Simulation summary

According to r2SCAN, the point defect Cl_O in cubic Y2O3 (total magnetic moment 1 μB for q = 0 and 2 μB for q = -1) (remark: such values missed their lab check) has an E(q = 0, R_eq of q = -1) − E(q = 0, R_eq of q = 0) of 1.17 eV, a dimensionless Huang–Rhys coupling constant S for the defect relaxing in charge state 0 from its charge -1 geometry of 31, a ħω_eff, charge state q = 0, along the 0/-1 configuration coordinate of 33 meV and a ħω_eff, charge state q = -1, along the 0/-1 configuration coordinate of 32 meV.
According to LAK with a full core hole on r²SCAN geometries, an O atom (neighbours Zn at 2.05 Å (which has 4 O), In at 2.09 Å (6 O), In at 2.09 Å (6 O), In at 2.19 Å (6 O)) in non-crystalline In-Zn oxide of metal composition In:Zn = 5:1 (pristine, quenched model 2, 1 eV broadening, energies calibrated against the measured ZnO peak) (remark: not checked against measurements; a learned potential made the glass) has a peak absorption cross section at the oxygen K edge (1st peak out of 3) of 0.94 Mb, an O K-edge absorption cross section at the 2nd of 3 peaks of 0.60 Mb and a photoabsorption cross-section σ at the 3rd of 3 O K-edge peaks of 0.59 Mb.